Within the study of adsorption in HSE06 (starting from r2SCAN+D4's structures), a (0001)-oriented trigonal HgSb4Te7 surface (space group P-3m1, no. 164) (remark: on one of two sides that nearly tie) is found to have an E_ads of CO (HSE06) of 0.00 eV.